We ran RPBE//rev-vdW-DF2 on the reaction Mo((CH3)3CN)2(N(CH3)2)2(g) + 2 NH3(g) → Mo(s) + 3 HN(CH3)2(g) + 3 CH3NCH2(g) (remark: this method missed its lab check, putting depositions too far uphill) and found that its E_elec(products) − E_elec(reactants) is 3.55 eV, its reaction Gibbs energy at 200 °C with all gaseous species at partial pressures of 1 bar is 0.92 eV, its reaction Gibbs energy at 300 °C with all gaseous species at partial pressures of 1 bar is 0.42 eV and its reaction Gibbs energy at 400 °C with all gaseous species at partial pressures of 1 bar is -0.07 eV.
We ran r2SCAN+rVV10//rev-vdW-DF2 on the reaction Ru(acac)2(CO)2(g) → Ru(s) + Hacac(g) + 3 CH2CO(g) + CO(g) (Hacac: acetylacetone (enol), acac: acetylacetonate) (remark: this method missed its lab check, putting depositions too far uphill) and found that its E_elec(products) − E_elec(reactants) is 5.76 eV, its reaction Gibbs energy at 200 °C with all gaseous species at partial pressures of 1 bar is 2.13 eV, its reaction Gibbs energy at 300 °C with all gaseous species at partial pressures of 1 bar is 1.46 eV and its reaction Gibbs energy at 400 °C with all gaseous species at partial pressures of 1 bar is 0.80 eV.